LAK on r2SCAN geometries predicts that F-43m 3C-SiC with Mg impurities filling 3.12% of the Si sites (N_Mg = 1.5×10²¹ cm⁻³) (periodic array of neutral dopants, at the undoped r2SCAN lattice, no spin-orbit coupling) (remark: not checked against measurements; its carriers are neither clearly free nor bound; the valence band edge is ill-defined) has a calculated first moment of the lowest minority-spin in-gap impurity band above the VBM of 0.16 eV, a calculated lower edge of the lowest minority-spin in-gap impurity band relative to the VBM of -0.03 eV, a calculated top of the lowest minority-spin impurity band in the gap above the valence band edge of 0.62 eV, a degree of occupation of the lowest minority-spin impurity band in the forbidden gap of 93 %, a Mg-projected weight of the lowest spin-minority gap impurity band of 6 % and a proportion of the lowest in-gap impurity band localised on the neighbours of Mg (minority spin) of 49 %.
DFT-r2SCAN predicts that Be in an interstitial position adjacent to a Cd-for-Ga substitution in wurtzite GaN (charge +1, C1 but nearly Cs symmetry, local vibrational mode: the 3rd highest of 7, in a phonon gap) has a fraction of the mode's kinetic energy localized on the defect's Be atom of 0.18, a normalized kinetic energy distribution (KED) weight in the mode for a neighboring N atom 1.68 Å away from the defect's Be of 0.18, a normalized kinetic energy distribution (KED) weight in the mode for a neighboring N atom 1.60 Å away from the defect's Be of 0.17, a normalized kinetic energy distribution (KED) weight in the mode for a neighboring N atom 1.67 Å away from the defect's Be of 0.15, a fractional contribution to the mode kinetic energy from a N atom in the neighbourhood of the defect of 0.08 and a kinetic energy fraction of the mode localized on a Ga neighbor at 2.21 Å from the defect Be of 0.02.
DFT-PBEsol gives substitutional Cu at the Al site of the Σ5 (210)[001] symmetric tilt grain boundary in CsCl-type NiAl (one solute atom per 0.73 nm²) (remark: not checked against measurements) a Rice-Wang change in cleavage work per impurity atom (negative when embrittling), impurity left in place on cleavage of 0.35 eV.
r2SCAN with semicore states gives an O atom (bonded to 3 Ga at 1.82 to 1.99 Å) in amorphous gallium zinc oxide with an atomic Ga:Zn ratio of 5:1 (defect-free, quenched sample 8) (remark: such values missed their lab check; a learned potential made the glass) an oxygen-17 quadrupolar coupling C_Q of 5.98 MHz.
DFT-PBEsol gives Ni at the Rh(111)/bcc Ta(110) coincidence interface (one solute atom per 0.75 nm², matched at 6:5 surface cells, rotated by 19.5°, Ta strained by -0.4% and -2.4%) (remark: the same calculation in r2SCAN missed its lab check; an idealized interface, with no sites tried inside the Ta; the conductor would break within itself first) a Rice-Wang ΔW_sep per solute, solute retained on the cleaved Ta surface (< 0 embrittling) of -0.21 eV.
r2SCAN+rVV10 predicts that a free-standing HfO₂ slab (parent phase: non-polar orthorhombic Pbcn, orientation: (100), cation layers: 6) (indexed on a 4.9 × 5.7 × 5.2 Å cell, at -3% biaxial strain, bare) (remark: not checked against measurements; it may have no barrier to the lower form; only metastable) has an average bond length d_avg of O coordinated to 2 metal atoms at the surface with higher E_vac of 2.04 Å, a Bader charge averaged over O atoms bound to 2 cations on the face of higher vacuum level of -1.29 e, an average bond length d_avg of O coordinated to 3 metal atoms at the surface with higher E_vac of 2.08 Å and a Bader charge averaged over O atoms bound to 3 cations on the face of higher vacuum level of -1.31 e.
rev-vdW-DF2 gives the band of the bend of NH bonded to two Si (the lower in wavenumber of 2 such; 3 modes per cell) at the reacting site before the step N-H* + HfI4 → N-HfI3* + HI on β-Si3N4(0001) with 6.0 NH2 and 6.0 NH per nm² (1.5 nm² cell) (remark: not checked against measurements) an IIR per cell (E ⊥ surface) of 0.4 km/mol.
HISS gives a Cr-for-Si substitution in sinoite (Si₂N₂O) (net spin 3 μB at charge -1 and 4 μB at charge -2) (remark: such values missed their lab check) a FWHM at 0 K of the luminescence from electron capture by a centre of charge -1 of 0.62 eV and a FWHM at 0 K of the luminescence from hole capture by a centre of charge -2 of 0.64 eV.
r2SCAN on PBEsol geometries gives Ti₄₅Si₃₀O₂₅ in the amorphous state (melt-quenched) (remark: a learned potential made the glass) a rough fraction of the site-projected N(EF) on Ti sites of 91 %, a rough fraction of the site-projected N(EF) on Si sites of 5 % and a rough fraction of the site-projected N(EF) on O sites of 4 %.
HISS predicts that O in an interstitial position adjacent to an In substitutional in diamond cubic Si in Fd3̄m, No. 227 (net spin 1 μB at charge 0 and 0 μB at charge -1) (remark: the pair isn't bound at some charges; one vibration describes it poorly; such values missed their lab check) has a Huang–Rhys factor in charge state 0, starting from the geometry of charge state -1 of 15, an effective phonon energy ħΩ in charge state 0, along the 0/-1 configuration coordinate of 23 meV, a Huang–Rhys factor in charge state -1, starting from the geometry of charge state 0 of 16, an effective phonon energy ħΩ in charge state -1, along the 0/-1 configuration coordinate of 26 meV, a FWHM at 0 K of the luminescence from electron capture by a centre of charge 0 of 0.11 eV and a FWHM at 0 K of the luminescence from hole capture by a centre of charge -1 of 0.11 eV.
DFT-HSE06 predicts that Cd on C's site in C in Fd-3m (net spin 3 μB at charge +1 and 2 μB at charge 0) (remark: such values missed their lab check) has a lattice relaxation energy in charge state +1, starting from the relaxed structure of charge state 0 of 0.13 eV, a Huang–Rhys factor in charge state +1, starting from the geometry of charge state 0 of 2.2, an effective phonon energy ħΩ in charge state +1, along the +1/0 configuration coordinate of 58 meV, a lattice relaxation energy in charge state 0, starting from the relaxed structure of charge state +1 of 0.13 eV, a Huang–Rhys factor in charge state 0, starting from the geometry of charge state +1 of 2.2 and an effective phonon energy ħΩ in charge state 0, along the +1/0 configuration coordinate of 59 meV.
harmonic transition-state theory on rev-vdW-DF2 gives the surface reaction SiHI_ads → SiI_ads + H_ads on tetragonal MoSi₂(110) terminated by both Mo and Si atoms (remark: this method missed its lab check on barriers; only an estimate, as no saddle converged; further bonds break past the saddle) a base-10 logarithm of the forward reaction rate constant in s⁻¹ at 200 °C of 13.0, a base-10 logarithm of the forward reaction rate constant in s⁻¹ at 300 °C of 13.0, a base-10 logarithm of the forward reaction rate constant in s⁻¹ at 400 °C of 12.9 and a log10 of the reverse rate constant in s⁻¹ at 300 °C, per site at unit coverages of 11.3.
r2SCAN+rVV10 predicts that the reaction P-O + HBr → P-Br + H-O of one molecule with one P-O bond in PSG with a cation fraction P/(P + Si) of 1/9 (model Si₃₂P₄O₇₄) (at one 1.56 Å bond picked as typical, with the attacked P bonded to 4 O, and the leaving O to 1 P and 1 Si at an angle of 127° to the bond) (remark: the glass is a bond-switching model) has a calculated supercell bandgap at the Γ point prior to insertion of the molecule of 5.94 eV, a calculated Γ-point band gap of the supercell in the pre-reaction complex of 5.23 eV and a calculated product-state energy gap of the cell at the Gamma point of 5.54 eV.
optB86b-vdW on r2SCAN geometries gives La in solid solution in AlOs in Pm3̄m, No. 221 (rich limits set by the pure elements or spontaneous vacancies, ignoring other compounds) (remark: the same calculation in r2SCAN missed its lab check; this route is in doubt) an equilibrium Ea for Os-vacancy-assisted diffusion from the ground-state site, Os-rich of 3.81 eV, a Q (V_Al mechanism, equilibrium, Os-rich, from the most stable site) of 5.56 eV, a Q (V_Os mechanism, equilibrium, Al-rich, from the most stable site) of 3.08 eV and an equilibrium Ea for Al-vacancy-assisted diffusion from the ground-state site, Al-rich of 7.77 eV.
DD-r2SCAN gives Mg on Hf's site next to a vacancy of O in HfZrO4 in Pc (on the O site with 2 Hf + 1 Zr neighbours at a mean 2.11 Å, net spin 1 μB at charge -1 and 0 μB at charge -2, in a metastable form at charge -2) a generalized coordinate change ΔQ, charge states -1/-2 of 2.49 amu^½ Å and a maximum atomic displacement between charge states -1 and -2 of 0.15 Å.
B3LYP-D4/C-PCM with no outer waters predicts that [Fe(C₂H₇NO)(OH)(H₂O)₂]⁺ in aqueous solution (distorted trigonal bipyramidal, quintet, ligand bound by 1 alcohol OH and 1 amine N, protonated at coordinated alcohol O; ligand, in any protonation state: ethanolamine) has a highest harmonic vibrational frequency of 3833 1/cm.
harmonic transition-state theory on RPBE//rev-vdW-DF2 predicts that the reaction SiH3CH3* → CH3* + SiH3* on Ni/Si-terminated NiSi(111) precovered with 1.9 dmap per nm² (1.54 nm² cell, dmap: 1-dimethylamino-2-propoxide) (remark: an adsorbed state may be short-lived; the layer has a lower arrangement that the search missed; a lower path, on which other bonds change too, may exist; the reactant is unbound in this method, so this means little) has a base-10 logarithm of the forward reaction rate constant in s⁻¹ at 200 °C of -15.3, a base-10 logarithm of the forward reaction rate constant in s⁻¹ at 300 °C of -10.7 and a base-10 logarithm of the forward reaction rate constant in s⁻¹ at 400 °C of -7.4.
PBEsol ΔSCF on HSE06 geometries gives an N atom (bonded to 1 H at 1.02 Å and 2 Si at 1.67 to 1.83 Å; 2.8 Å from the defect's centre; 1.1 Å into the amorphous Si3N4 from the interface) at an N vacancy (charge +1; 2.2 Å into the amorphous Si3N4 from the interface) in a stack of Si(111)–Si₃N₄ interface (remark: atoms' shifts narrowly missed their lab check; one small model of the interface) a N 1s binding energy shift with respect to the same atom without the defect of 1.07 eV, a N 1s ΔBE, initial-state part (with defect minus without, same atom) of 1.25 eV and a contribution of final-state screening to the nitrogen 1s XPS shift compared with the same atom without the defect of -0.18 eV.
DFT-r2SCAN gives the V_Al–Ar complex in AlMo₃ in Pm3̄n, No. 223 (Ar next to 12 Mo) a shortest Ar-Mo interatomic distance of 2.64 Å and an off-centre distance of argon from the closest ideal aluminum site (vacated) of 0.24 Å.
DFT-r2SCAN predicts that Cl-for-N substitution at the Σ = 5 (210)[001] symmetric tilt GB in rock-salt-structured TiN (one solute atom per 0.80 nm²) (remark: not checked against measurements; may not be fully relaxed) has a Rice-Wang change in work of separation per solute atom, solute at its most stable site on either fracture surface (negative if embrittling) of -2.35 eV, a change in ideal work of separation per area, solute in its most stable free-surface site on either side of -0.47 J/m2 and a free-surface segregation energy ΔE_seg^FS in TiN, relative to the solute on a substitutional bulk site, for the most stable site on either fracture surface (negative = segregation favored) of -5.06 eV.
DFT-r2SCAN predicts that (111) cleavage through a layer of substitutional Fe on Rh sites in Rh in Fm3̄m, No. 225 (4.0 Fe per nm² or 1 per 4 primitive cells of the plane, neutral cell, cut between atomic planes 2.19 Å apart) (remark: r2SCAN probably overstates the clean faces' magnetism) has a largest local moment μ_max for a cleavage gap opened by 0.25 Å without relaxation of 3.47 Bohr magnetons, a largest local moment μ_max for a cleavage gap opened by 0.45 Å without relaxation of 3.48 Bohr magnetons, a largest local moment μ_max for a cleavage gap opened by 0.65 Å without relaxation of 3.48 Bohr magnetons, a largest local moment μ_max for a cleavage gap opened by 0.9 Å without relaxation of 3.48 Bohr magnetons, a largest local moment μ_max for a cleavage gap opened by 1.4 Å without relaxation of 3.47 Bohr magnetons and a largest local moment μ_max for a cleavage gap opened by 2.2 Å without relaxation of 3.46 Bohr magnetons.
r2SCAN on PBEsol geometries predicts that randomly distributed substitutional Si on Y sites in YSi in Cmcm, No. 63 (6.2 per 100 lattice sites, or 12% of the Y sites) (remark: many defects may have changed form on relaxing) has a density of states at the Fermi level of 0.46 states/(eV atom).
harmonic transition-state theory on optB88-vdW//rev-vdW-DF2 gives the reaction Ir(EtCp)(chd)* + O* → Ir(EtCp)* + cyclo[CH(O)CHCH2CH2CHCH]* on Ir(100) (chd: 1,3-cyclohexadiene) (remark: the same calculation in rev-vdW-DF2 missed its lab check on barriers; the path may rise further; only an estimate, as no saddle converged) a log10 of the reverse rate constant in s⁻¹ at 300 °C, per site at unit coverages of -32.4.
DFT-HSE06 predicts that In on Sn's site in rutile SnO2 in P42/mnm (charge 0, spin 1/2, about Cs symmetry, nucleus: In with 6 O at 2.09 to 2.29 Å, part of the defect, 2.29 Å from the atom with the most spin) has a quadrupolar coupling constant CQ of ¹¹⁵In of 158 MHz, a quadrupole asymmetry parameter of 0.17, an atomic spin population (Voronoi partitioning) of -0.004 electrons, a spin-up minus spin-down s occupation in the atom's PAW sphere of -0.002 electrons, a p-orbital spin population in the atom's PAW sphere of -0.004 electrons and a d-orbital spin population in the atom's PAW sphere of -0.001 electrons.